| crystal | symmetry | case | method | remark | result |
|---|---|---|---|---|---|
| Ti7SiN8 | No. 225 | S interstitial | r2SCAN | with the framework broken | binding energy (BE) of one additional S atom -5.55 eV |
| anti-NiAs-type niobium nitride | - | S interstitial | r2SCAN | - | binding energy (BE) of one additional S atom -8.18 eV; excess volume of the cell with one added S atom over the pristine cell 21.4 Å³; S-induced change in net cell magnetic moment (one atom added) 0.00 μB |
| barium niobium oxide BaNb7O9 | No. 123 | S interstitial | r2SCAN | - | binding energy (BE) of one additional S atom -1.74 eV; excess volume of the cell with one added S atom over the pristine cell 18.4 Å³; S-induced change in net cell magnetic moment (one atom added) 0.36 μB |
| calcium niobium boride CaNbB4 | No. 191 | S interstitial | r2SCAN | - | binding energy (BE) of one additional S atom -4.80 eV; excess volume of the cell with one added S atom over the pristine cell 19.1 Å³; S-induced change in net cell magnetic moment (one atom added) 0.00 μB |
| gadolinium aluminum oxide Gd3AlO6 | No. 36 | S interstitial | r2SCAN | - | binding energy (BE) of one additional S atom -3.06 eV; excess volume of the cell with one added S atom over the pristine cell 21.1 Å³; S-induced change in net cell magnetic moment (one atom added) 0.00 μB |
| barium iron uranium oxide Ba2FeUO6 | No. 225 | S interstitial | r2SCAN+U | with one O atom pushed out of its site | binding energy (BE) of one additional S atom -3.43 eV; excess volume of the cell with one added S atom over the pristine cell 24.0 Å³ |
| CaAu3Ga3 intermetallic | No. 11 | S interstitial | r2SCAN | with one Au atom pushed out of its site, with the framework broken | binding energy (BE) of one additional S atom 0.41 eV |
| titanium orthosilicate | No. 216 | S interstitial | r2SCAN | - | binding energy (BE) of one additional S atom -1.87 eV; excess volume of the cell with one added S atom over the pristine cell -52.0 Å³; S-induced change in net cell magnetic moment (one atom added) 0.00 μB |
| ordered Mg0.75Cd0.25Se | No. 215 | S interstitial | r2SCAN+rVV10 | - | binding energy (BE) of one additional S atom -1.12 eV; excess volume of the cell with one added S atom over the pristine cell 18.5 Å³; S-induced change in net cell magnetic moment (one atom added) 0.00 μB |
| Na2SrMnV2O8 | No. 14 | S interstitial | r2SCAN+U | - | binding energy (BE) of one additional S atom -2.29 eV; excess volume of the cell with one added S atom over the pristine cell 25.1 Å³; S-induced change in net cell magnetic moment (one atom added) 0.00 μB |
| yttrium hafnium nitride Y2HfN3 | No. 71 | S interstitial | r2SCAN | with one N atom pushed out of its site, with the framework broken | binding energy (BE) of one additional S atom -3.05 eV |
| Ni5Si3 | P63/mcm | interstitial S | r2SCAN | - | binding energy (BE) of one additional S atom -1.35 eV; excess volume of the cell with one added S atom over the pristine cell 14.3 Å³; S-induced change in net cell magnetic moment (one atom added) 0.00 μB |
| zirconium nitride Zr3N | No. 167 | S interstitial | r2SCAN | - | binding energy (BE) of one additional S atom 2.38 eV; excess volume of the cell with one added S atom over the pristine cell 12.6 Å³; S-induced change in net cell magnetic moment (one atom added) 0.00 μB |
| zirconium lead oxide Zr3PbO | No. 63 | S interstitial | r2SCAN | with one O atom pushed out of its site, with the framework broken | binding energy (BE) of one additional S atom 1.58 eV |
| hafnium silicide Hf5Si3 | No. 193 | S interstitial | r2SCAN | - | binding energy (BE) of one additional S atom 3.48 eV; excess volume of the cell with one added S atom over the pristine cell 9.2 Å³; S-induced change in net cell magnetic moment (one atom added) 0.00 μB |
| Zr3InN | Cmcm | interstitial S | r2SCAN | - | binding energy (BE) of one additional S atom 0.10 eV; excess volume of the cell with one added S atom over the pristine cell 18.9 Å³; S-induced change in net cell magnetic moment (one atom added) 0.00 μB |